1. CrMnO3 in R3: GGA-PBE E_f -1.81 eV atom⁻¹